Simulation summary

r2SCAN+rVV10 run on YAlGe (space group I4/mmm), Zn incorporated on the Al sublattice (ZnAl), sublattice concentration 1/10 finished: energy of substitution = -0.05 eV
PBEsol run on V2CrGaO6 (space group R3), Mn substituting for V (site 1 of 2), 1 in 8 finished: energy of substitution = 1.41 eV
rMS-RPBEl run on tetragonal silver gallium sulfide, Y incorporated on the Ag sublattice (YAg), sublattice concentration 1/16 (remark: doubtful: it includes the strain energy of another functional's geometry) finished: energy of substitution = -0.71 eV
PBEsol run on Mo2RuSe4 (space group P-1), Te substituting for Se (site 4 of 4), 1 in 16 finished: energy of substitution = 0.64 eV